First-principles data

Formula & Functional & Remark & Result \\
\hline
gas-phase abstraction reaction of Zn(C2H5)2 with CH3 to give Zn(C2H4)(C2H5) and CH4 & PBE0-D3(BJ)//ωB97X-D3(BJ) & the same calculation in ωB97M-V missed its lab check on activation energies & enthalpy of the doublet transition state relative to the separated reactants at 298 K 25.6 kJ mol⁻¹ \\
the gas-phase protolysis Pt(CH3)CpF2 + HF → PtCpF3 + CH4 & PBE0-D3(BJ)//ωB97X-D3(BJ) & the same calculation in ωB97M-V missed its lab check on activation energies & enthalpy of activation at 298 K (singlet pathway, from separated reactants) 210.2 kJ mol⁻¹ \\
the gas-phase silylation ScCp2Cl + Si2H6 → Sc(SiH3)Cp2 + SiH3Cl & ωB97M-V//ωB97X-D3(BJ) & not checked against measurements; the saddle lies below the separated products & enthalpy of activation at 298 K (singlet pathway, from separated reactants) 99.4 kJ mol⁻¹ \\
Ru(OH)2F3 + H2O → Ru(OH)3F2 + HF (gas-phase protonolysis) & CCSD(T)//ωB97X-D3(BJ) & the same calculation in ωB97M-V missed its lab check on activation energies; its basis overbinds saddles with such heavy atoms, so the barrier is probably too low & enthalpy of the doublet transition state relative to the separated reactants at 298 K -2.0 kJ mol⁻¹ \\